{"formula": "substrate-free Hf₀.₅Zr₀.₅O₂ film with a thickness of 6 cation layers, cut parallel to the (111) plane of the polar Pca21 crystal", "case": "polar axis along c, alternating Hf and Zr planes, 1 OH⁻ adsorbed on the positive surface and 1 H⁺ on the negative surface per 45 Å² cell", "xc": "one-shot HSE06 on r2SCAN+rVV10 orbitals and geometries", "remark": "not checked against measurements; sensitive to the arrangement of H", "ionisation potential shift relative to the clean slab (measured from the bulk valence band maximum, averaged over the two faces) [eV]": -0.59}